surface reaction SiH₃F* → SiH₂F* + H* over ZrSi₂(021), Si-terminated, axes c < a < b by harmonic transition-state theory on rev-vdW-DF2 (remark: this method missed its lab check on barriers; the barrier may be too low, as DFT didn't follow the whole path) -> log10 of the forward rate constant in s⁻¹ (200 °C) 10.3, log10 of the forward rate constant in s⁻¹ (300 °C) 10.7, log10 of the forward rate constant in s⁻¹ (400 °C) 11.0, log10 of the backward rate constant in s⁻¹ (300 °C, per site at unit coverages) 1.2, log10 of the reaction probability per collision from the gas (300 °C) -1.0
Zr–O bond cleavage in ZrF₃-OZr(OH)₃ (a cluster model of ZrO₂) by H₂O₂ in aqueous solution with the reagent's O–O bond left intact, 3 additional explicit H₂O, etchant at 1 mol L⁻¹, path starting with binding of the new group at the metal center by PBE0-D3(BJ)/SMD//B3LYP-D4 (remark: this method missed its lab check; in ωB97M-V/SMD it lies below a neighboring minimum, so is no barrier from that side; includes the metal's uptake of water; the metal may hold too few waters; forms with a further bridge, which can be much lower, were left out) -> Gibbs energy of the third transition state relative to the separated reactants (H transfer, 25 °C) -85.1 kJ/mol
distorted cubic TaN(100) without adsorbates, surface Ta atom (bonded to 5 N, and to Cl of the adsorbate; 0.5 Å below the adsorbate-free surface's top heavy atom; one of 2 alike) beside reacted SOCl2 (split into OS (on Ta) and 2 × Cl (on Ta)), adsorbate coverage of 0.65 per nm² by RPBE ΔSCF on r²SCAN+rVV10 geometries (remark: its lab check passed, but had no case like this; the thin slab distorts; the surface is metastable, as it has a lower form; the slab is probably too thin, so it may be 0.4 eV off; its calibration, in a metal, may not carry over; other products may be lower) -> core-level Ta 4f7/2 binding energy (from the Fermi level, calibrated to one measured line) 23.95 eV
amorphous In-Ga-Zn oxide (In:Ga:Zn = 1:1:4), Ga atom (neighbours O at 1.83, 1.84 and 1.86 Å; H at 1.65 Å; nearest metal Zn at 3.08 Å; 1.65 Å from the defect) at an O vacancy holding one H (charge +1; as H on metal; the missing O was bonded to 1 Ga and 2 Zn; nearest metals Ga at 1.8 Å, Zn at 2.1 Å, Zn at 2.8 Å, Zn at 3.2 Å and Zn at 3.3 Å) by LAK on r²SCAN geometries (remark: such values missed their lab check; a learned potential made the glass) -> quadrupole coupling C_Q of ⁷¹Ga -5.6 MHz, field-gradient asymmetry η 0.28
amorphous InGaZnO4 with 6.9 OH per nm², band of the bend of OH bonded to two Zn (the lower in wavenumber of 2 such; one mode per cell) at the reacting site after the step O-H* + O-SiH2(NEt2)* → (O)2SiH2* + HNEt2 (earlier: SiH2(NEt2)2 binds at O-H and loses NEt2 as HNEt2), 1.2 nm² cell by rev-vdW-DF2 (remark: not checked against measurements; one small patch, and a learned potential made the glass; the product may have lower forms) -> infrared intensity (per cell, field normal to the surface) 0.0 km/mol
4H-SiC(0001):H (1 ML H on the top Si layer) after substitution of 6.1 H nm⁻² by I, reaction H(surface) + 1/2 I2(g) → I(surface) + 1/2 H2(g), 0.98 nm^2 surface supercell by RPBE//r²SCAN+rVV10 (remark: r2SCAN+rVV10 missed its lab check on metals; on the hexagonally stacked one of this polytype's two terraces) -> mean reaction energy (from zero up to this coverage) 0.05 eV
chlorinated rutile TiO2(110), with 2.6 terminal Cl and 2.6 bridging Cl per nm², F atom (bonded to 2 Ti of the surface) of reacted F2 (split into 2 × F (on Ti)), adsorbate coverage of 0.87 per nm² by PBEsol ΔSCF on r²SCAN+rVV10 geometries (remark: not checked against measurements; other products may be lower) -> core-level F 1s binding-energy shift (relative to F bonded to F in gaseous F2) -5.91 eV
nitrogen dangling bond with three Ga neighbours plus an added F atom, near the interface of Si₃N₄ grown on the polar faces of GaN, Si₃N₄/GaN interface 2, nitrogen-polar (0001̄) orientation of the GaN, 1.0 Å into the GaN by HISS (remark: one site in one model; the site was built around H, so may be tight; a lower structure may be missing; a nearby site is lower; a lower state of another sort isn't counted; not checked against measurements) -> binding energy (positive if bound) relative to a free F atom (charge 0 before and after) 2.64 eV, binding energy (positive if bound) relative to a free F atom (Fermi level at the VBM of GaN) 2.64 eV